compound & case & method & remark & ionisation energy (from the bulk band edge, mean of both faces) [eV] \\
\hline
slab model of the orthorhombic Pca21 ZrO₂ (100) surface (free-standing, 6 cation layers) & polar axis c, with 1 × (3 O replaced by 2 N) on each face per 26 Å² cell & r²SCAN+rVV10 & the same calculation in HSE06 missed its lab check; the k-mesh can miss a band edge & 8.00 \\